Simulation summary

We ran HSE06 ΔSCF on r2SCAN+rVV10 geometries on a C atom (bonded to 3 H and Si, and to Hf of the surface) of intact adsorbed SiMe3(NHSiMe3) on clean (001) face of HfO2 in the monoclinic phase (θ = 0.95 nm⁻²) (remark: its lab check passed, but had no case like this; the surface is metastable, as it has a lower form; at best metastable, as a reacted form is lower; a bond of the surface opens) and found that its C 1s core ionization energy (relative to the vacuum level of the surface with no adsorbate, calibrated using one experimental peak) is 290.60 eV.
When C_O with added H near the a-SiO2/a-InGaZnO4 interface (z = 1.2 Å into amorphous SiO2, with z = 0 at interface 1) is calculated with HSE (remark: one site in one model; includes a wider rearrangement of the stack; not checked against measurements), the hydrogen binding energy with respect to interstitial H 4.1 Å into amorphous SiO2 (positive = bound), Fermi level at the conduction-band minimum of amorphous InGaZnO4 is 1.19 eV.